First-principles data

crystal & symmetry & method & incompressibility [GPa] \\
\hline
Sr2CrO4 & I4/mmm & r²SCAN+U & 136 \\
GdPdIn & P-62m & DFT (r2SCAN) & 93 \\
Rb3FeCl5 & I422 & r²SCAN+U+rVV10 & 17 \\
SnTe3O8 & Ia-3 & DFT (r2SCAN) & 33 \\